First-principles data

- AlEt3 adsorbed on bare α-quartz SiO2(0001), closed by siloxane bridges, associative (non-dissociative) adsorption at 0.70 nm⁻²: HSE06-D3//r2SCAN+rVV10 (remark: not checked against measurements; counts from the monomer, though the vapour can be largely dimers) E_ads (negative for stable adsorption) -0.79 eV
- HfCl4 on CH3-terminated Si(111), all top-layer Si dangling bonds capped by CH3, associative (non-dissociative) adsorption at 0.87 nm⁻²: HSE06-D3//r2SCAN+rVV10 (remark: not checked against measurements) E_ads (negative for stable adsorption) -0.47 eV